{"compound": "LaPbO2Br", "space_group": "I4mm, tetragonal", "method": "revTPSS", "hole effective mass (harmonic mean over directions) [mₑ]": 2.349}
{"compound": "Ta4Co5P5", "space_group": "I-4, tetragonal", "system": "pressurized to 4 GPa", "method": "HSE06", "remark": "doubtful", "hole effective mass (harmonic mean over directions) [mₑ]": 1.483}
{"compound": "Zr4Rh4SbAs3", "space_group": "P-43m, cubic", "system": "uniaxially strained by -2.25% along [001], zero transverse strain", "method": "OFR2", "hole effective mass (harmonic mean over directions) [mₑ]": 0.373}
{"compound": "InGaAl6P8", "space_group": "Cm", "method": "optPBE-vdW", "hole effective mass (harmonic mean over directions) [mₑ]": 0.382}
{"compound": "Ga2HfO5", "space_group": "Cmcm", "method": "PBEsol", "remark": "doubtful", "hole effective mass (harmonic mean over directions) [mₑ]": 1.367}
{"compound": "TiSn3S8", "space_group": "P3m1, trigonal", "method": "rev-vdW-DF2", "hole effective mass (harmonic mean over directions) [mₑ]": 1.303}
{"compound": "C8H7BrS2", "space_group": "P-1, triclinic", "method": "r2SCAN+D3(BJ)", "hole effective mass (harmonic mean over directions) [mₑ]": 2.087}
{"compound": "silver tetracyanoborate (AgBC4N4)", "space_group": "P-43m, cubic", "method": "PBEsol", "remark": "doubtful", "hole effective mass (harmonic mean over directions) [mₑ]": 3.956}